{"formula": "Ti3Au2Pb", "sg": "P4/mmm", "xc": "r2SCAN", "net magnetic moment [μB/atom]": 0.66}
{"formula": "KRbNaInF₆", "sg": "F4̄3m", "xc": "evGW0@r2SCAN", "calculated band gap [eV]": 10.01}
{"formula": "MoNiAl", "sg": "Imma", "xc": "PBEsol", "longitudinal speed of sound in a polycrystal [km/s]": 7.058, "transverse speed of sound in a polycrystal [km/s]": 4.048, "elastic Debye temperature [K]": 571.8}
{"formula": "MgCu₂SnSSe₃", "sg": "Cm", "xc": "PBEsol", "remark": "without LO-TO splitting", "highest zone-center phonon frequency [cm-1]": 331}
{"formula": "ordered Sc₀.₂₅In₀.₂₅Al₀.₅N", "sg": "P4̄m2", "xc": "vdW-DF-cx", "formation energy [eV/atom]": -1.31}
{"formula": "Zr₃Sb", "sg": "Pm3̄m", "case": "with the lattice vectors of Ti₃Sb", "xc": "PBEsol", "density of states within about 0.2 eV of the Fermi level [states/eV per atom]": 1.225, "mean Fermi velocity [10⁵ m/s]": 3.857, "Drude plasma energy (mean over directions) [eV]": 6.086, "resistivity times mean free path, ρλ (mean over directions) [10⁻¹⁶ Ω m²]": 6.302}
{"formula": "In₄GeSb₂S", "sg": "I4̄2m", "xc": "PBEsol", "calculated band gap [eV]": 0.00}
{"formula": "PbBrI", "sg": "P21/m", "case": "+1% biaxial strain in the (100) plane", "xc": "rVV10", "calculated smallest direct gap [eV]": 2.151}
{"formula": "1T-VTe₂", "case": "biaxially strained by -3% in the (0001) plane", "xc": "r2SCAN+D3(BJ)", "lowest optical phonon at the zone centre (negative if imaginary) [cm⁻¹]": 67.01}
{"formula": "Fr₂NaGaF₆", "sg": "Fm3̄m", "case": "with the lattice vectors of Fr₂NaInF₆", "xc": "LDA+SOC", "remark": "without LO-TO splitting", "highest zone-center phonon frequency [cm-1]": 477}
{"formula": "ZrFeRhGa", "sg": "F-43m", "case": "+0.75% biaxial strain in the (001) plane", "xc": "BLYP", "volume [Å³/atom]": 15.7}
{"formula": "CdHf₃N₄", "sg": "Pm3̄m", "xc": "LDA", "calculated band gap [eV]": 0.00}
{"formula": "HfTiAg", "sg": "P4/nmm", "xc": "BLYP", "volume [Å³/atom]": 19.6}
{"formula": "Fe₂Al₃", "sg": "P3̄m1", "xc": "WC", "remark": "not the ground state", "density of states within about 0.2 eV of the Fermi level [states/eV per atom]": 0.771, "spin polarisation near the Fermi level [%]": -53.05, "largest spin moment on one atom [μB]": 1.746}
{"formula": "GaAlS₂Se", "sg": "Cm", "case": "biaxially strained by -0.5% in the (100) plane", "xc": "HSE06", "volume [Å³/atom]": 23.2}
{"formula": "calcite CaCO₃", "sg": "R3̄c", "case": "at a pressure of 2.5 GPa", "xc": "HSE06", "calculated smallest direct gap [eV]": 7.307}
{"formula": "In5As3Sb2", "sg": "R3m", "xc": "PBEsol", "bulk modulus [GPa]": 49}
{"formula": "Ba₄PI₂Br₃", "sg": "Cm", "xc": "PBEsol", "bulk modulus [GPa]": 16}
{"formula": "Al2IClBr4", "sg": "P1", "xc": "evGW0@PBEsol", "calculated band gap [eV]": 5.34}
{"formula": "Sc₂SeTe₂", "sg": "R3̄m", "case": "applied [11̄00]–[112̄0] shear of +2.25%", "xc": "rVV10", "lowest optical phonon at the zone centre (negative if imaginary) [cm⁻¹]": 49.77}
{"formula": "W₅Mo₄", "sg": "I4/mmm", "case": "at a pressure of 5 GPa", "xc": "EAM (force field)", "volume [Å³/atom]": 15.6}
{"formula": "Sc2GeTe", "sg": "R-3m", "xc": "PBEsol", "remark": "without LO-TO splitting", "highest zone-center phonon frequency [cm-1]": 250}
{"formula": "In₂SiS", "sg": "R3̄m", "xc": "PET-MAD-S 1.6 (machine-learned potential)", "volume [Å³/atom]": 21.8}
{"formula": "gamma-CsPbI3", "sg": "Pnma", "case": "-1% biaxial strain in the (001) plane", "xc": "MACE-MPA-0 (machine-learned potential)", "lowest optical phonon at the zone centre (negative if imaginary) [cm⁻¹]": 14.86}